DFT results

the reaction SiF2CH3* → SiFCH3* + F* on Ru(0001)
functional: rev-vdW-DF2
remark: not checked against measurements
reaction energy relative to isolated adsorbed species, without coadsorbate interactions: 0.69 eV